DFT results

formula, symmetry, theory, remark, average electron effective mass [m_e]
MgGeO2, P63mc, MVS, -, 0.53
NaGaSe2, I4/mcm, WC, -, 0.32
Cu2MgSiSeSTe2, Cm, rVV10+U, -, 0.14
Pb4Zr3O10, I4/mmm, r2SCAN+rVV10, -, 0.42
LiTiPdGa, F-43m, WC, -, 2.25
Sr3BaS4, P4/mmm, r2SCAN, doubtful, 0.44
InGaAl3N5, R3m, TASK, -, 0.32
BaCa2O3, Immm, r2SCAN, -, 0.61